Calculated properties

MVS gives TaMoCN (P-3m1) a reflectivity R(λ = 589 nm) of 54.85 %, an index of refraction n for 589 nm light of 3.436, an optical constant k at λ = 589 nm of 3.281, an index of refraction n for 193 nm light of 2.043 and an optical constant k at λ = 193 nm of 1.895.